Simulation summary

## Cu$_{3}$Au(111)/TeO$_{2}$(100)
r²SCAN+rVV10 with HSE06 band edges results
electron barrier: 1.77 eV

## YSi on Si(111), with segregated Al
r²SCAN with HSE06 band edges results
remark: this method failed its lab check
electron barrier: 0.62 eV
hole barrier: 0.50 eV

## monolayer SnSe on Y(0001)
r²SCAN+rVV10 with HSE06 band edges results
remark: the sheet didn't stay whole; this method failed a lab check: a barrier's change between two contacts, against spectra
electron barrier: 0.744 eV
hole barrier: 0.802 eV

## Sc5Sn3 on CdZnTe2(001)
r²SCAN with HSE06 band edges results
remark: this method failed its lab check
electron barrier: 0.39 eV
hole barrier: 1.09 eV

## Y5Si3 on ZnO(000-1)
r²SCAN with HSE06 band edges results
remark: this method failed its lab check
electron barrier: -0.35 eV
hole barrier: 2.85 eV

## Pmmn Cu$_{3}$Al(100)/P2$_{1}$/m ZrS$_{3}$(001) Schottky contact
r²SCAN+rVV10 with HSE06 band edges results
remark: this method failed a lab check: a barrier's change between two metals on one substrate
electron barrier: 0.20 eV
hole barrier: 1.76 eV

## LaGe/H-terminated diamond(100)
r²SCAN with HSE06 band edges results
remark: this method failed its lab check
electron barrier: 2.35 eV
hole barrier: 2.95 eV

## Pm$\bar{3}$m MgAu(110)/P6$_{3}$mc BeO(11$\bar{2}$0) Schottky contact
r²SCAN+rVV10 with HSE06 band edges results
remark: this method failed a lab check: a barrier's change between two metals on one substrate
electron barrier: 4.38 eV
hole barrier: 5.22 eV

## Cmcm ScGe(010)/F$\bar{4}$3m BeTe(110) Schottky contact
r²SCAN+rVV10 with HSE06 band edges results
remark: this method failed a lab check: a barrier's change between two metals on one substrate
electron barrier: 1.23 eV
hole barrier: 1.15 eV

## P6$_{3}$/mmc Ho(10$\bar{1}$1)/F$\bar{4}$3m ScAuSn(110) Schottky contact
r²SCAN+rVV10 with HSE06 band edges results
remark: this method failed a lab check: a barrier's change between two metals on one substrate; 4f levels left out
electron barrier: 0.24 eV
hole barrier: -0.08 eV

## monolayer GeS on Cd(0001)
r²SCAN+rVV10 with HSE06 band edges results
remark: this method failed a lab check: a barrier's change between two contacts, against spectra
electron barrier: 0.741 eV
hole barrier: 1.659 eV

## NbGe2 on CdZnTe2(110)
r²SCAN with HSE06 band edges results
remark: this method failed a lab check: a barrier's change between two contacts on one III–V crystal; this method failed a lab check: a barrier's change between two nitrides or other such compounds on Si or Ge
electron barrier: 0.67 eV
hole barrier: 0.81 eV

## Ni(111) on InTaO4(010) (wolframite structure)
r²SCAN+rVV10 with HSE06 band edges results
electron barrier: 1.88 eV

## TiGa$_{3}$/AlGaN$_{2}$(000$\bar{1}$)
r²SCAN with HSE06 band edges results
remark: this method failed its lab check
electron barrier: 1.14 eV
hole barrier: 3.04 eV

## TiNi/InGaAs$_{2}$(001)
r²SCAN with HSE06 band edges results
remark: this method failed its lab check
electron barrier: -0.15 eV
hole barrier: 0.67 eV

## NbH2 on ZnO(10-10)
r²SCAN with HSE06 band edges results
remark: this method failed its lab check
electron barrier: -0.03 eV
hole barrier: 2.53 eV

## TiN(001)/In$_{0.5}$Ga$_{0.5}$As(001) interface with Zn substituted for Ga or In, incorporated dose: 1.44x10^14 at/cm2
r2SCAN results
remark: the Fermi level reaches a band edge; an idealized interface; this method failed its lab check on Si and Ge
electron barrier: 0.36 eV
hole barrier: -0.07 eV

## VRh/4H-SiC(000$\bar{1}$)
r²SCAN with HSE06 band edges results
remark: this method failed its lab check
electron barrier: 1.08 eV
hole barrier: 2.05 eV

## NbSe$_{2}$/monolayer SnS$_{2}$ junction
r²SCAN+rVV10 with HSE06 band edges results
remark: this method failed a lab check: a barrier's change between two contacts, against spectra
electron barrier: 0.763 eV
hole barrier: 1.70 eV

## P6$_{3}$/mmc Os(0001)/R$\bar{3}$m LaSb$_{5}$O$_{12}$(10$\bar{1}$4) Schottky contact
r²SCAN+rVV10 with HSE06 band edges results
remark: this method failed a lab check: a barrier's change between two metals on one substrate
electron barrier: 1.89 eV
hole barrier: 2.81 eV

## interface between a-Nb$_{0.9}$La$_{0.1}$O$_{2.4}$ and GaN
r²SCAN with hybrid band edges results
remark: a learned potential made the glass; this method failed a lab check: barrier for electrons
electron barrier: 0.923 eV

## Ag/Ge(110)
r²SCAN with HSE06 band edges results
electron barrier: 0.63 eV
hole barrier: 0.02 eV
experiment: Ag on Ge: Schottky barrier for electrons = 0.54 eV (300 K, n-type)

## V$_{3}$B$_{2}$/Ge(100)
r²SCAN with HSE06 band edges results
remark: this method failed its lab check
electron barrier: 0.54 eV
hole barrier: 0.11 eV

## VPd$_{3}$/ZnO(0001)
r²SCAN with HSE06 band edges results
remark: this method failed its lab check
electron barrier: -0.79 eV
hole barrier: 3.29 eV

## Ge in place of Si at the interface of Ti5Si3(0001) on Si(111), 1.95×10¹⁴ per cm²
HSE06 results
remark: another sort of site lies lower; an idealized interface; the same calculation in r2SCAN failed its lab check
electron barrier: 0.65 eV
hole barrier: 0.51 eV

## interface between a-Ti$_{0.6}$Mg$_{0.4}$O$_{1.6}$ and 4H-SiC
r²SCAN with hybrid band edges results
remark: a learned potential made the glass; this method failed a lab check: barrier for electrons
electron barrier: -0.08 eV

## Si in place of Ga or In at the interface of TiN(001) on In0.5Ga0.5As(001), 1.44×10¹⁴ per cm²
r2SCAN results
remark: a nearly equal site gives another shift; the Fermi level reaches a band edge; an idealized interface; this method failed its lab check on Si and Ge
electron barrier: -0.30 eV
hole barrier: 0.59 eV

## Pnma PtSi(101)/P2$_{1}$2$_{1}$2$_{1}$ Ag$_{2}$SiO$_{3}$(010) Schottky contact
r²SCAN+rVV10 with HSE06 band edges results
remark: this method failed a lab check: a barrier's change between two metals on one substrate
electron barrier: 0.53 eV
hole barrier: 1.49 eV

## TiB2 on Ge(001)
r²SCAN with HSE06 band edges results
remark: this method failed its lab check
electron barrier: 0.56 eV
hole barrier: 0.10 eV

## HfNi$_{2}$Ga/β-Ga$_{2}$O$_{3}$(001)
r²SCAN with HSE06 band edges results
remark: this method failed its lab check
electron barrier: -0.05 eV
hole barrier: 4.24 eV

## I4/mmm Mn$_{2}$Au(001)/Fm$\bar{3}$m MgO(100) Schottky contact
r²SCAN+rVV10 with HSE06 band edges results
remark: this method failed a lab check: a barrier's change between two metals on one substrate
electron barrier: 3.69 eV
hole barrier: 3.00 eV

## Ga-site Be at the interface of HfN(111) with GaN(0001), incorporated dose: 2.85x10^14 at/cm2
r2SCAN results
remark: another sort of site lies lower; the cell has a built-in field; a lone dopant may differ; an idealized interface; this method failed its lab check on Si and Ge
electron barrier: 1.33 eV
hole barrier: 1.02 eV